First-principles data

We ran DFT-r2SCAN on BeCdSi2As4 in I-4, #82 and found that its cell volume per atom is 21.4 Å³ per atom.

We ran DFT-r2SCAN on MgCrRh4Ga2 in P4/mmm and found that its transverse acoustic velocity vT in polycrystalline form is 3.201 km s⁻¹ and its Debye temperature from elastic constants is 443.9 K.

We ran GAM on Au2MgZn in P4/mmm, #123 and found that its E_f is -0.28 eV/atom.

We ran PET-OMat-S (machine-learned potential) on Al4Se3S2 in C2/m, #12 and found that its bulk modulus B0 is 55 GPa.

When AgBGeS4 in I-4, #82 is calculated with DFT-PBEsol, the Debye temperature from elastic constants is 302.7 K.

We ran N12-SX on LuAgMo2O8 in P-3m1, #164 (under 10 GPa pressure) and found that its calculated minimum direct energy gap is 4.271 eV. Experiment gives LuAgMo2O8 (scheelite-type, I41/a) at ambient pressure a band gap of 3.08 eV.

We ran DFT-r2SCAN on Ta5Cu in C2/m, #12 (at the lattice parameters of Mo5Cu) and found that its DOS within ~0.2 eV of EF is 0.791 states/eV per atom.

When Sr2Au2AsSb in P3m1 (on the lattice of Ca2Au2AsSb) is calculated with TM, the DOS within ~0.2 eV of EF is 0.047 states/eV per atom.

When NaScAg2Cl6 in R3, #146 (under 6 GPa pressure) is calculated with SevenNet-l3i5 (machine-learned potential), the cell volume per atom is 21.5 Å³ per atom.

When Li6AsSb in P-6m2, #187 is calculated with DFT-PBEsol, the effective mass of electrons is 0.28 m_e.

We ran optB86b-vdW on IrAl in P213, #198 and found that its calculated E_gap is 0.00 eV.

When ZrTi3C2Se2 in P3m1, #156 is calculated with PET-OMat-S (machine-learned potential) (remark: without LO-TO splitting), the ω_max(Γ) is 567 1/cm.

We ran DFT-HSE06 on Ti2RuNiBi2 in I-42d, #122 (+1.6% equibiaxial strain in (001), other strain components zero) and found that its calculated E_gap is 0.62 eV.

We ran DFT-HSE06 on CdMg2ZnS4 in P3m1, #156 (P3m1-type order, 40% pairs of dissimilar atoms) and found that its unit cell dimension a is 4.006 angstrom, its length of lattice vector c is 13.04 angstrom, its density is 3.249 g/cm3 and its mean nearest-neighbour distance is 2.425 angstrom.

We ran LMBJ on CaMg2P2 in I4/mmm, #139 and found that its direction-averaged hole mass mh (harmonic mean) is 0.489 m_e.

We ran DFT-HSE06 on Fe2Co2Cu5Au3 in Cm, #8 and found that its calculated E_gap is 0.00 eV.

We ran SCAN on HgBe4S3Se2 in Imm2 (remark: doubtful: it includes the strain energy of another functional's geometry) and found that its E_f is -0.87 eV/atom.

When NbCo3Zn2 in P4/mmm, #123 is calculated with DFT-r2SCAN, the net spin moment is 0.67 Bohr magnetons per atom.

When MoRu2Zn in Fm-3m, #225 is calculated with vdW-DF3-opt1, the DOS within ~0.2 eV of EF is 0.259 states/eV per atom, the average Fermi velocity is 4.722 10⁵ m/s, the Voigt–Reuss–Hill shear modulus is 97.34 GPa, the VRH Young's modulus is 260.2 GPa, the elastic tensor component C11 is 366.6 GPa and the elastic tensor component C12 is 215.3 GPa.

We ran DFT-PBEsol on Hf4MnCu in P4/mmm, #123 and found that its cell volume per atom is 17.7 Å³ per atom.

When K2AgAuTe2 in C2/m, #12 is calculated with DSH, the calculated minimum direct energy gap is 3.504 eV.

We ran DFT-r2SCAN on SrNiHgGa2 in P4/mmm, #123 and found that its cell volume per atom is 21.7 Å³ per atom.

When PdSn3 in Cmce, #64 ((100) biaxial strain, ε = +3%) is calculated with DFT-PBEsol (remark: doubtful), the energy relative to the unstrained structure is 18.12 meV per atom.

When Ni2AgAuSe8 in C2/m, #12 is calculated with DFT-PBEsol, the E_f is -0.17 eV/atom.